DFT results

At the rev-vdW-DF2 level, CF₂C(O)CC(CF₃)O on η2-CuAl(001) with mixed Al/Cu termination (cell axes ordered b < c < a) shows a shortest O-Al distance (adsorbate O, surface Al) of 1.84 Å, a shortest C-Al distance (adsorbate C, surface Al) of 2.10 Å, a shortest C-Cu distance (adsorbate C, surface Cu) of 2.22 Å, a longest O-C bond length in the adsorbate of 1.31 Å, a maximum C–C bond distance in the adsorbate of 1.54 Å and a longest C-F bond length in the adsorbate of 1.38 Å.